First-principles data

DFT-PBEsol run on LaY3N4 (space group Cmmm) finished: lattice constant a = 7.028 Å, lattice constant b = 9.920 Å, lattice constant c = 3.502 Å, density = 6.280 g/cm³, mean distance to the nearest neighbour = 2.455 Å, shortest distance from N to its first shell of neighbours = 2.427 Å
PBEsol+U run on O3-potassium chromium disulfide finished: magnetic moment = 0.75 μB per atom
PBE+U run on FeB2O4 (space group C2/c) finished: formation energy = -2.46 eV per atom
optB88-vdW run on ordered Sb2Te0.75Se2.25 (space group Pm) finished: electron effective mass = 0.15 electron masses